Calculated properties

* Ni4In2RhSbO12 (space group R3): r2SCAN+U bulk modulus 176 GPa
* BaZnO2 (space group P3_121, trigonal), (02-21) face: GGA-PBEsol surface energy 0.85 J/m2
* Hf2Zr6C5O4 (space group C2/m, monoclinic), (3 0 -2) face: r2SCAN meta-GGA work function 2.69 eV
* HfZrN2IBr (space group P2_1/m, monoclinic): HSE06 hybrid DFT theoretical least direct gap 2.77 eV
* CaIrZn (space group Cmcm, orthorhombic), (0 1 0) face: r2SCAN meta-GGA work function 2.23 eV
* Ta2Te2O11 (space group Pnma, orthorhombic): r2SCAN meta-GGA density 7.42 g/cm³, energy above competing phases 8 meV/atom, cohesive energy 5.38 eV/atom
* CsRbSe2 (space group Pmc21), (010) surface: band alignment in G0W0 (on r2SCAN's bands) ionisation energy by G0W0 3.77 eV, electron affinity by G0W0 at the most stable face 0.64 eV
* MgSc7In23TcS48 (space group R3, rhombohedral): r2SCANh theoretical band gap 2.05 eV
* KLa2InO5 (space group I4/mcm, tetragonal), (2 1 3) face: r2SCAN meta-GGA surface energy 0.90 J/m2
* Ti4O5 (space group I4/m, tetragonal): GGA-PBEsol shear modulus 93 GPa, Young's modulus 244 GPa
* Al2WO6 (space group P321, trigonal): r2SCAN+U net magnetic moment 0.00 μB/atom
* Hf15MoGe16 (space group Cm, monoclinic): r2SCAN meta-GGA (remark: the magnetic order is undecided) net magnetic moment 0.01 μB/atom